DFT results

| compound | symmetry | functional | result |
|---|---|---|---|
| Ca2VO4 | No. 122 | r2SCAN+U | V 3d electron count per atom (filled states) 3.0; occupied V 3d band center relative to the valence band maximum -4.11 eV; O 2p electron count per atom (filled states) 5.1; occupied O 2p band center relative to the valence band maximum -4.08 eV |
| Yb2LuBiO6 | No. 14 | r²SCAN | Lu 4f electron count per atom (filled states) 14; occupied Lu 4f band center relative to the valence band maximum -2.35 eV; Bi 6s electron count per atom (filled states) 1.7; occupied Bi 6s band center relative to the valence band maximum -8.09 eV; Bi 6p electron count per atom (filled states) 1.3; occupied Bi 6p band center relative to the valence band maximum -4.30 eV |
| C6H10Cu2N20 | No. 14 | r2SCAN+rVV10 | H 1s electron count per atom (filled states) 0.7; occupied H 1s band center relative to the valence band maximum -6.16 eV |
| Y8AuSb3Te4 | No. 166 | r2SCAN+rVV10 | Y 4d electron count per atom (filled states) 2.1; Y 4d-band center vs. E_F (occupied states) -2.86 eV; Au 5d electron count per atom (filled states) 9.5; Au 5d-band center vs. E_F (occupied states) -5.07 eV; Sb 5s electron count per atom (filled states) 1.5; Sb 5s-band center vs. E_F (occupied states) -9.80 eV |
| La3IrIn3Sn2 | No. 189 | r²SCAN | In 5s electron count per atom (filled states) 1.1; In 5s-band center vs. E_F (occupied states) -6.05 eV; In 5p electron count per atom (filled states) 2.0; In 5p-band center vs. E_F (occupied states) -3.10 eV; Sn 5s electron count per atom (filled states) 1.3; Sn 5s-band center vs. E_F (occupied states) -7.62 eV |
| TiCuAuZn | No. 216 | r²SCAN | Ti 3d electron count per atom (filled states) 3.2; Ti 3d-band center vs. E_F (occupied states) -1.95 eV; Cu 3d electron count per atom (filled states) 9.7; Cu 3d-band center vs. E_F (occupied states) -3.12 eV; Au 5d electron count per atom (filled states) 9.6; Au 5d-band center vs. E_F (occupied states) -5.58 eV |
| Sr2LaNbN4 | No. 31 | r²SCAN | La 5d electron count per atom (filled states) 1.7; occupied La 5d band center relative to the valence band maximum -2.04 eV; La 4f electron count per atom (filled states) 0.2; occupied La 4f band center relative to the valence band maximum -1.31 eV; Nb 4d electron count per atom (filled states) 3.3; occupied Nb 4d band center relative to the valence band maximum -2.50 eV |
| LaNi2Si2N | No. 139 | r²SCAN | Si 3p electron count per atom (filled states) 2.5; Si 3p-band center vs. E_F (occupied states) -4.27 eV; N 2p electron count per atom (filled states) 4.3; N 2p-band center vs. E_F (occupied states) -5.38 eV |
| lead manganite | No. 15 | r2SCAN+U | Pb 6s electron count per atom (filled states) 1.9; occupied Pb 6s band center relative to the valence band maximum -5.48 eV; Pb 6p electron count per atom (filled states) 0.8; occupied Pb 6p band center relative to the valence band maximum -3.52 eV; Mn 3d electron count per atom (filled states) 4.8; occupied Mn 3d band center relative to the valence band maximum -4.30 eV |
| Ba2SrPd4Sb3 | No. 115 | r2SCAN+rVV10 | Ba 5p electron count per atom (filled states) 6.0; Ba 5p-band center vs. E_F (occupied states) -13.69 eV; Pd 4d electron count per atom (filled states) 9.5; Pd 4d-band center vs. E_F (occupied states) -3.02 eV; Sb 5s electron count per atom (filled states) 1.7; Sb 5s-band center vs. E_F (occupied states) -9.62 eV |
| ThCr2Si2 | No. 139 | r²SCAN | Si 3p electron count per atom (filled states) 3.0; Si 3p-band center vs. E_F (occupied states) -3.34 eV |
| Y4ZnSb | No. 216 | r²SCAN | Y 4d electron count per atom (filled states) 2.2; Y 4d-band center vs. E_F (occupied states) -1.46 eV; Zn 3d electron count per atom (filled states) 9.9; Zn 3d-band center vs. E_F (occupied states) -7.06 eV; Sb 5s electron count per atom (filled states) 1.5; Sb 5s-band center vs. E_F (occupied states) -9.85 eV |
| Mo2GaC MAX phase | P63/mmc | r²SCAN | C 2p electron count per atom (filled states) 3.1; C 2p-band center vs. E_F (occupied states) -5.77 eV |
| Ba2CoCuN | No. 123 | r²SCAN | Ba 5p electron count per atom (filled states) 6.0; Ba 5p-band center vs. E_F (occupied states) -13.87 eV; Co 3d electron count per atom (filled states) 7.6; Co 3d-band center vs. E_F (occupied states) -2.38 eV; Cu 3d electron count per atom (filled states) 9.9; Cu 3d-band center vs. E_F (occupied states) -2.82 eV |
| NaGd(SeO4)2 | No. 2 | r²SCAN | Gd 5d electron count per atom (filled states) 1.1; occupied Gd 5d band center relative to the valence band maximum -3.24 eV; Gd 4f electron count per atom (filled states) 7.1; occupied Gd 4f band center relative to the valence band maximum -2.57 eV; Se 4p electron count per atom (filled states) 1.4; occupied Se 4p band center relative to the valence band maximum -5.33 eV |
| LiTlTeSe3 | No. 63 | r2SCAN+rVV10 | Tl 6s electron count per atom (filled states) 1.9; Tl 6s-band center vs. E_F (occupied states) -4.42 eV; Tl 6p electron count per atom (filled states) 1.0; Te 5s electron count per atom (filled states) 1.9; Te 5s-band center vs. E_F (occupied states) -11.44 eV; Te 5p electron count per atom (filled states) 3.2 |
| Ba2CuZn3Sn4 | No. 115 | r²SCAN | Sn 5s electron count per atom (filled states) 1.7; Sn 5s-band center vs. E_F (occupied states) -7.25 eV; Sn 5p electron count per atom (filled states) 3.6; Sn 5p-band center vs. E_F (occupied states) -2.43 eV |
| SrIrIn | No. 62 | r²SCAN | Ir 5d electron count per atom (filled states) 8.5; Ir 5d-band center vs. E_F (occupied states) -1.88 eV; In 5s electron count per atom (filled states) 1.4; In 5s-band center vs. E_F (occupied states) -5.79 eV; In 5p electron count per atom (filled states) 2.1; In 5p-band center vs. E_F (occupied states) -2.79 eV |
| YCrSnO6 | Cc | r2SCAN+U | Sn 5p electron count per atom (filled states) 0.8; occupied Sn 5p band center relative to the valence band maximum -4.06 eV; O 2p electron count per atom (filled states) 4.9; occupied O 2p band center relative to the valence band maximum -2.54 eV |
| La4NiAg3 | No. 123 | r²SCAN | La 5d electron count per atom (filled states) 2.3; La 5d-band center vs. E_F (occupied states) -1.78 eV; La 4f electron count per atom (filled states) 0.2; La 4f-band center vs. E_F (occupied states) -1.43 eV; Ni 3d electron count per atom (filled states) 8.8; Ni 3d-band center vs. E_F (occupied states) -1.69 eV |
| C9H4Cl3IO | No. 2 | r2SCAN+rVV10 | I 5p electron count per atom (filled states) 4.7; occupied I 5p band center relative to the valence band maximum -2.34 eV; Cl 3p electron count per atom (filled states) 5.0; occupied Cl 3p band center relative to the valence band maximum -3.54 eV |
| ZrTi12Sn3 | No. 47 | r²SCAN | Zr 4d electron count per atom (filled states) 3.4; Zr 4d-band center vs. E_F (occupied states) -1.24 eV; Ti 3d electron count per atom (filled states) 2.9; Ti 3d-band center vs. E_F (occupied states) -1.23 eV; Sn 5s electron count per atom (filled states) 1.4; Sn 5s-band center vs. E_F (occupied states) -8.32 eV |
| Rb4CrBr6 | No. 128 | r2SCAN+U+rVV10 | Rb 4p electron count per atom (filled states) 6.0; occupied Rb 4p band center relative to the valence band maximum -10.63 eV; Cr 3d electron count per atom (filled states) 4.6; occupied Cr 3d band center relative to the valence band maximum -1.81 eV; Br 4p electron count per atom (filled states) 5.7; occupied Br 4p band center relative to the valence band maximum -2.54 eV |
| SrRu3O12 | No. 161 | r²SCAN | Ru 4d electron count per atom (filled states) 5.1; Ru 4d-band center vs. E_F (occupied states) -7.17 eV; O 2p electron count per atom (filled states) 4.6; O 2p-band center vs. E_F (occupied states) -4.28 eV |
| W4Al17 | C2/c | r²SCAN | W 5d electron count per atom (filled states) 5.5; W 5d-band center vs. E_F (occupied states) -2.22 eV; Al 3p electron count per atom (filled states) 2.1; Al 3p-band center vs. E_F (occupied states) -4.33 eV |
| Lu2Nb2O7 | Fd-3m | r²SCAN | Lu 5d electron count per atom (filled states) 1.1; Lu 5d-band center vs. E_F (occupied states) -6.29 eV; Lu 4f electron count per atom (filled states) 14; Lu 4f-band center vs. E_F (occupied states) -5.24 eV; Nb 4d electron count per atom (filled states) 2.7; Nb 4d-band center vs. E_F (occupied states) -5.61 eV |
| Cs3Ir2H9 | No. 194 | r²SCAN | Cs 5p electron count per atom (filled states) 6.0; occupied Cs 5p band center relative to the valence band maximum -8.24 eV; Ir 5d electron count per atom (filled states) 8.1; occupied Ir 5d band center relative to the valence band maximum -1.83 eV; H 1s electron count per atom (filled states) 1.2; occupied H 1s band center relative to the valence band maximum -3.31 eV |
| Cs2SrPbSb2 | No. 72 | r2SCAN+rVV10 | Cs 5p electron count per atom (filled states) 6.0; occupied Cs 5p band center relative to the valence band maximum -10.15 eV; Pb 6s electron count per atom (filled states) 1.9; occupied Pb 6s band center relative to the valence band maximum -8.15 eV; Pb 6p electron count per atom (filled states) 2.2; Sb 5s electron count per atom (filled states) 1.8 |
| Sr2PdPtN | No. 123 | r²SCAN | Pd 4d electron count per atom (filled states) 9.8; Pd 4d-band center vs. E_F (occupied states) -2.08 eV; Pt 5d electron count per atom (filled states) 8.6; Pt 5d-band center vs. E_F (occupied states) -3.97 eV; N 2p electron count per atom (filled states) 4.4; N 2p-band center vs. E_F (occupied states) -4.68 eV |
| Ta9O21(PO4) | No. 82 | r²SCAN | Ta 5d electron count per atom (filled states) 2.3; occupied Ta 5d band center relative to the valence band maximum -3.85 eV; P 3p electron count per atom (filled states) 1.0; occupied P 3p band center relative to the valence band maximum -5.36 eV; O 2p electron count per atom (filled states) 4.9; occupied O 2p band center relative to the valence band maximum -2.61 eV |
| Fe2TiO5 | Cmc21 | r2SCAN+U | Fe 3d electron count per atom (filled states) 5.6; occupied Fe 3d band center relative to the valence band maximum -5.51 eV; Ti 3d electron count per atom (filled states) 1.9; occupied Ti 3d band center relative to the valence band maximum -3.51 eV; O 2p electron count per atom (filled states) 5.1; occupied O 2p band center relative to the valence band maximum -2.82 eV |
| C12H14N2O | No. 2 | r2SCAN+rVV10 | N 2p electron count per atom (filled states) 3.7; occupied N 2p band center relative to the valence band maximum -4.61 eV |